First-principles data

1. orthorhombic W₂AgNi (#47): RPBE (remark: doubtful: it includes the strain energy of another functional's geometry) ΔEf 0.51 eV atom⁻¹
2. monoclinic CsH₂PO₄ (#11), (001) biaxial strain, ε = -0.75%: HSE06@PBE calculated smallest valence-to-conduction band gap at the same k-point 7.017 eV
3. monoclinic Au₃Ag₂In₂Sn₃ (#6): GGA-PBEsol volume per atom 21.8 Å³/atom
4. orthorhombic InAl₃N₄ (#31): HSE06@PBE calculated smallest valence-to-conduction band gap at the same k-point 3.278 eV
5. orthorhombic TiMoN₂ (#25): MACE-MPA-0 (machine-learned potential) bulk modulus B0 377 GPa
6. trigonal IrCuAl (#156): MACE-MPA-0 (machine-learned potential) bulk modulus B0 170 GPa
7. zinc blende BP, -2% uniaxial strain parallel to [110]: GGA-PBE strain energy 5.767 meV per atom, axial stress under uniaxial loading (tensile positive) -7.934 GPa
8. Sn3SiO8 (Cmmm): GLLB-SC calculated smallest valence-to-conduction band gap at the same k-point 2.982 eV
9. Ga5PAs3Sb (Cm): PBE+D3(BJ) (remark: doubtful: the gap is so narrow that the bands may be inverted) hole effective mass (harmonic mean over directions) 0.050 mₑ
10. rhombohedral Zr₂NS (#166): SevenNet-0 (machine-learned potential) volume per atom 15.3 Å³/atom
11. rhombohedral Li₁₆Nb₂N₈O (#148): HSE06@PBE calculated smallest valence-to-conduction band gap at the same k-point 4.634 eV
12. fluorite-type CoSi₂ (#225), +1% uniaxial strain parallel to [111]: GGA-PBE (remark: without LO-TO splitting) highest-frequency Γ mode without LO–TO splitting 329 1/cm